Simulation summary

We ran ωB97X-D3(BJ) on the transition state of the gas-phase abstraction CuI + SiCl3 → Cu + SiCl3I (doublet path) and found that its interatomic distance R(Cu-I) of the cleaving bond is 2.71 Å, its Mayer bond order of the scissile copper–iodine bond is 0.34, its length of the developing silicon–iodine bond is 2.46 Å and its Mayer's bond order for the nascent silicon-iodine bond is 1.01.

When rutile TiO2 with 1 Ti replaced by Zn and 1 by W in a supercell of 16 formula units (lowest arrangement found, stress-free, space group Fmm2, the ideal rutile cell's axes a ≤ b) is calculated with r²SCAN+rVV10 (remark: not checked against measurements), the a is 4.598 Å, the cell length b is 4.598 Å, the unit cell parameter c is 2.959 Å, the formula-unit volume is 31.28 Å³ and the maximum angular distortion of the unit cell from 90° is 0.3 deg.

When the recoil ejection of W from the surface of (2×1)-O phase on W(110), with half a monolayer of O in threefold hollow sites (kick along the outward normal to the W atom, which has 10 W-W and 1 W-O bonds to the surface and lies 1.20 Å below the highest atom, 1.13 nm² cell at 0 K, one trajectory after a recoil of 11.22 eV) is calculated with r²SCAN molecular dynamics, the potential energy change at 16.01 fs is 1.36 eV, the potential energy change at 33.68 fs is 3.18 eV, the potential energy change at 51.68 fs is 4.77 eV, the potential energy change at 72.68 fs is 5.85 eV, the potential energy change at 96.68 fs is 7.23 eV and the potential energy change at 123.68 fs is 8.50 eV.

We ran rev-vdW-DF2 on adsorbed CHC(O)O on Ir(100) and found that its total net Bader charge summed over the adsorbate atoms is -0.76 e, its work function change upon adsorption at one adsorbate per 1.19 nm² is 0.38 eV and its top harmonic vibrational frequency of the adsorbed species is 3007 1/cm.

We ran r2SCAN on the V_O-Ga_Mg associate in MgO (charge +1) and found that its average Bader charge of 4 Mg atoms 2.4 Å from the defect center is 1.66 e, its average Bader charge of 4 O atoms 2.4 Å from the defect center is -1.60 e, its net Bader charge of one oxygen atom located 3.1 Å from the center of the defect, for the lower-valued of 2 kinds of site there is -1.68 e, its O QTAIM charge (single atom, 3.1 Å from the defect centre, higher-valued of 2 site types there) is -1.61 e, its Mg Bader charge (one atom, 3.1 Å from the defect center) is 1.66 e and its average Bader charge of 4 O atoms 3.7 Å from the defect center is -1.68 e.

When K_In in InAl3P4 (P-43m) (an ordered alloy) is calculated with r2SCAN (remark: this charge state isn't settled), the Bader charge on K for defect charge state q = +1 is 0.75 e.

When the surface reaction CH3CH(CH3)OH* → CH3CH(CH2)OH* + H* over Mo(110) in the presence of 2.3 adsorbed acac groups per nm² (1.75 nm² cell, acac: acetylacetonate) is calculated with harmonic transition-state theory on rev-vdW-DF2 (remark: this method missed its lab check on clean surfaces' barriers; the layer has a lower arrangement that the search missed; any barrier to entering the layer is left out; may be too fast, as any rise to the separated fragments isn't counted), the log10(s_r) at 300 °C, with s_r the reactive sticking coefficient without blocking by the layer is -5.9.

When an isolated 1.76 nm thick (110) slab of Os2Al3 (I4/mmm) (8 atomic layers) is calculated with PBEsol on rescaled r²SCAN geometries (remark: this method missed its lab check on elements' work functions), the workfunction ϕ is 4.92 eV.

We ran r²SCAN ΔSCF on r²SCAN+rVV10 geometries on an O atom (in CHO2; bonded to C, and to Ti of the surface; one of 2 alike) of reacted HCOOH (split into CHO2 (on Ti) and H (on O)) on bare (110) surface of rutile TiO2 (coverage 0.87 per nm²) (remark: other products may be lower) and found that its binding energy E_b of the oxygen 1s level with respect to the vacuum level of the surface without adsorbates (calibrated to one measured line) is 538.09 eV, its O 1s chemical shift referenced to the substrate's own O 1s line is 2.03 eV, its initial-state contribution to the substrate-referenced oxygen 1s binding-energy shift is 0.66 eV and its final-state (screening) contribution to the O 1s binding energy shift from the substrate line is 1.37 eV.

When SiCl4 adsorbed on Co/Si-terminated CoSi(100) precovered with 2.6 acac per nm² (1.56 nm² cell, acac: acetylacetonate) is calculated with rev-vdW-DF2, the total net Bader charge summed over the adsorbate atoms is 0.00 e, the ΔΦ_ads is 0.12 eV and the top harmonic vibrational frequency of the adsorbed species is 601 1/cm.

We ran PBEsol on the band of the Mo-O stretch of O bonded to Al and Mo (one mode per cell) at the reacting site after the step O-MoCl4* + H2O → O-MoCl3(OH)* + HCl (earlier: MoCl5 binds at O-H and loses Cl as HCl) on (0001)-oriented α-Al2O3 with a hydroxylated surface (15.3 bridging OH sites/nm²) (1.4 nm² cell) (remark: such values missed their lab check in r2SCAN+rVV10; the product may have lower forms) and found that its harmonic wavenumber is 880 1/cm.

When a C atom (in C6H5CoO; bonded to H, 2 C and Co; one of 5 alike) of the adsorbed product of the step CoCp(CO)2 → Co(C5H5)(CO)* + CO* on bare Ni(111) (coverage 1.20 per nm²) is calculated with RPBE ΔSCF on r²SCAN+rVV10 geometries (remark: its lab check passed, but had no case like this; the product may have lower forms), the binding energy of the C 1s photoemission line (zero at the Fermi level, calibrated using one measured line) is 284.04 eV.

When near-interface Ga_Si in the Si4O5N2/Si(001) system (1.6 Å into the amorphous Si4O5N2 from interface 2, at a site bonded to 1 N + 3 O, Fermi level at the VBM of Si, against α-Ga and Si) is calculated with HISS (remark: one site in one model; a hybrid's energy for a metal is a doubtful reference; not checked against measurements), the formation energy for a defect charge of -1 is 4.17 eV.

We ran r²SCAN on r²SCAN+rVV10 geometries on one Ar atom in non-crystalline As2Se3 (at one cell's lowest site, centred 2.85 Å from the nearest atom of the undisturbed glass, closest contact Ar to As 3.40 Å) (remark: not checked against measurements; a learned potential made the glass) and found that its solution energy E_sol (gas-phase reference, negative = bound) is 0.17 eV.

We ran r²SCAN+rVV10 on the etch step *NH + HF(g) → F (on 1 Al) + *NH-H (HF splitting its H-F bond) on AlN(10-10) with one OH on each top Al and one H on each top N (0.93 nm² cell) (remark: not checked against measurements; the surface is metastable, as it has a lower form) and found that its E_ads of the reactant prior to reaction (more negative = stronger binding) is -0.79 eV and its E(product) − E(separated reactants) is 0.82 eV.

When the gas-phase abstraction Rh(MeCp)(chd) + OH → Rh(cyclo[CH2CHCHCHCHCH])(MeCp) + H2O (chd: 1,3-cyclohexadiene) is calculated with PBE0-D3(BJ)//ωB97X-D3(BJ) (remark: the same calculation in ωB97M-V missed its lab check on activation energies; part of the path wasn't followed, so the barrier may be higher), the Δ‡H at 298 K (doublet PES, referenced to separated reactants) is -72.2 kJ/mol.

We ran DD-PBE0 on HSE06 geometries on the N_O-Cu_Zn associate in ZnO (charge +3, spin 1/2, about Cs symmetry, nucleus: Zn with 3 O at 1.91 Å, 3.16 Å from the atom with the most spin, mean of 2 alike) (remark: may be spin-contaminated; the isotropic part lacks core polarization) and found that its ⁶⁷Zn isotropic hyperfine interaction A_iso is 3.85 MHz and its axial hyperfine parameter b(⁶⁷Zn) (where A∥ = a + 2b) is 1.47 MHz.

When N on O's site next to N on O's site in monoclinic HfO2 (P21/c) (on the O site with 3 Hf neighbours at a mean 2.08 Å and the O site with 3 Hf neighbours at a mean 2.08 Å, net spin 1 μB at charge +1 and 0 μB at charge 0) is calculated with DD-r²SCAN (remark: it has rearranged away from the named sites; one charge is never the lowest (negative U)), the mass-weighted structural difference ΔQ = (Σ m_i ΔR_i²)^½ between charge states +1 and 0 is 4.66 amu^½ Å and the largest atomic displacement between the +1 and 0 charge states is 0.42 Å.

We ran LC-ωPBE-D3(BJ)/SMD//B3LYP-D4 on the aqueous cleavage of the Si-H bond of Si(OH)-H on an edge of a ten-atom cage cut from silicon and capped with H, as on a (100) face (a cluster model of silicon) by water (helped by NH3) (3 further explicit waters, etchant at 1 mol/L, associative path) (remark: this method missed its lab check; no saddle was found, so a constrained structure stands in for it) and found that its ΔG of TS2 vs. separated reactants (Si–H cleavage, 25 °C) is 75.8 kJ/mol.

We ran LAK + Landauer transport on Cu substituting for Al at the Σ5 (210)[001] symmetric tilt grain boundary in CsCl-type NiAl (5.45 solute atoms per nm²) (remark: the same calculation in r2SCAN missed its lab check on pure metals' clean boundaries; may not be converged) and found that its solute-induced increase in specific grain boundary resistance is 0.159 fΩ m², its area-specific resistance is 1.01 fΩ m², its mean electron reflectance is 50.6 % and its ballistic Landauer conductance per unit area is 0.5010 ×10¹⁵ S/m².

When Ga on Si's site next to interstitial F in 4H-SiC (P63mc) (4H polytype, charge -1, spin 1/2, on the hexagonal site of Si, about C1 symmetry, nucleus: C with 3 Si at 1.83 to 1.89 Å, with the most spin) is calculated with HSE06 (remark: this charge is never the stable one), the smallest-magnitude principal value of the ¹³C hyperfine tensor is 4.03 MHz, the A(¹³C) principal value (second largest in magnitude) is 4.10 MHz, the largest-magnitude principal component of the carbon-13 HFC tensor is 176 MHz and the core spin-polarisation contribution to the ¹³C Fermi contact term is -65.6 MHz.

We ran HSE06-D3//r²SCAN+rVV10 on PH3 adsorbed on α-cristobalite SiO2(101) with 4.9 Si-H per nm² (coverage 0.61 per nm², intact) (remark: not checked against measurements) and found that its energy of adsorption, negative when adsorption is favorable is -0.24 eV.

When Si–Si bond scission by NH2O⁻ in water for the silicon model cluster Si(SiH3)3–SiH3 (3 further explicit waters, etchant at 1 mol/L, associative path) is calculated with PBE0-D3(BJ)/SMD//B3LYP-D4 (remark: this method missed its lab check; the change with temperature is unreliable), the common logarithm of the transition-state theory (TST) rate per bond per second in 1 molar etchant at 80 °C is -3.2.

We ran optB88-vdW//rev-vdW-DF2 on the surface reaction SiHI3(a) → SiI3(a) + H(a) on the Si termination of HfSi(210) (unit cell axes b < c < a) (remark: not checked against measurements; an adsorbate has partly split) and found that its energy of reaction with all species adsorbed separately is -0.45 eV.

When an F atom (bonded to Si of the surface; accepting an H bond from N) of reacted NF3 (split into F2HN (with H from the slab, with no bond to the surface) and F (on Si)) on Si(110), with one H on each top Si atom (coverage 0.80 per nm²) is calculated with r²SCAN on r²SCAN+rVV10 geometries (remark: other products may be lower), the Bader atomic charge q(F) in the electronic ground state is -0.87 e, the Bader charge on core-ionised F, counting the hole's positive charge is -0.07 e and the change in adsorbate Bader electron population from the ground state to the core-hole state (overestimates electron transfer) is 0.18.

We ran HSE06 on r²SCAN geometries on an H atom (neighbours Zn at 1.63 Å (which has 2 O), Ga at 1.77 Å (4 O); nearest O at 2.38 and 2.54 Å) at an O vacancy with one H 2.1 Å away (charge 0; as H on metal; the missing O was bonded to 1 In, 1 Ga and 2 Zn; the metals nearest to the vacant site are Zn at 1.6 Å, Zn at 1.9 Å, In at 2.2 Å, Ga at 3.0 Å and Ga at 3.5 Å) in amorphous In-Ga-Zn-O (In:Ga:Zn = 1:1:2) (remark: not checked against measurements; a learned potential made the glass; it may ionize in a larger cell; this form is never the stable one in HSE06) and found that its isotropic part of the ¹H hyperfine tensor is 78.6 MHz, its ¹H hyperfine interaction along the principal axis of weakest coupling is 75.4 MHz, its ¹H hyperfine coupling tensor principal component (intermediate in magnitude) is 75.7 MHz and its ¹H A-tensor principal value (largest by absolute value) is 84.6 MHz.

When the Ta_Hf-Sc_Hf associate in HfZrO4 (Pc) (an ordered alloy, in its lowest form at each charge) is calculated with r2SCAN (remark: the supercell may bias an open shell's anisotropy; not checked against measurements), the algebraically smallest eigenvalue of P_ij, the elastic dipole tensor, in the +1 charge state with E_F at the valence-band edge (positive if the crystal expands) is -4.9 eV, the middle principal elastic dipole moment at charge +1, Fermi level at VBM (sign convention: positive expands the crystal) is -4.3 eV and the largest principal elastic dipole component, q = +1, Fermi level referenced to and set at the VBM (positive sign for lattice dilation) is -2.2 eV.

When O_N in Si2N2O (Cmc21) (net spin 1 μB at charge -2 and 0 μB at charge -3) is calculated with r2SCAN (remark: one charge is never the lowest (negative U); one vibration describes it poorly; such values missed their lab check), the S_HR in charge state -2, from the geometry of charge state -3 is 33, the ħω_eff, charge state q = -2, along the -2/-3 configuration coordinate is 47 meV, the S_HR in charge state -3, from the geometry of charge state -2 is 41, the ħω_eff, charge state q = -3, along the -2/-3 configuration coordinate is 27 meV and the emission bandwidth at 0 K for hole capture by a center of charge -3 is 0.52 eV.

We ran r²SCAN on HSE06 geometries on the O_i-Nb_Zr associate in monoclinic ZrO2 (charge -2, spin 1/2, about C1 symmetry, nucleus: O with 1 Nb at 2.04 Å, 3 Zr at 2.14 to 2.85 Å and 1 O at 2.32 Å, 2.04 Å from the atom with the most spin) (remark: in a test radical the isotropic part was over 25% off the all-electron value) and found that its isotropic hyperfine parameter a for ¹⁷O is -1.74 MHz and its uniaxial hyperfine constant b of the oxygen-17 nucleus (A∥ = a + 2b) is -4.03 MHz.

We ran HISS on interstitial fluorine near the interface between amorphous Al2O3 and the underlying amorphous InGaZnO4 (6.3 Å into the amorphous InGaZnO4 from interface 2, bonded to 2 In at charge +1, bonded to 2 In + 1 Zn at charge -1) (remark: one site in one model; a metastable level in HSE06; includes a wider rearrangement of the stack; the defect moves or rebonds away from this site; not converged with the cell's size; its depth differs with its charge; the same calculation in HSE06 missed its lab check) and found that its E_t − E_v (0/-1), a-InGaZnO4 is 1.26 eV.

When a Ga atom (bonded to 4 O; to 5 O without the defect; 3.39 Å from the defect) at an O vacancy holding one H (charge -1; as H on metal; the missing O was bonded to 1 In and 2 Ga; nearest metals In at 1.5 Å, Ga at 2.1 Å, Ga at 2.1 Å, In at 3.2 Å and Ga at 3.4 Å) in non-crystalline In-Ga oxide of metal composition In:Ga = 2:1 is calculated with r2SCAN (remark: not checked against measurements; a learned potential made the glass; the structure isn't a minimum in HSE06; it may ionize in a larger cell; metals trap two of the electrons, and in HSE06 such forms are almost never as stable as charge +1; without the cell's charged background, about 0.2 eV higher per unit of positive charge; with the core hole its sign may differ), the initial-state contribution to the Ga 1s binding energy shift from the average over Ga atoms in the defect-free film is -0.26 eV and the ΔE_B(Ga 1s, initial state) with respect to the same site in the defect-free cell is 0.11 eV.

When a Si atom (bonded to 3 Si at 2.35 to 2.41 Å; 2.1 Å from the defect's centre; 5.1 Å into the Si from the interface) at a Si vacancy (charge -1; spin moment 1 μB; 3.8 Å into the Si from the interface) in a stack of Si3N4 on (001) silicon is calculated with HSE06 (remark: one small model of the interface; atoms move off their sites), the ground-state IAO charge of Si is -0.17 e.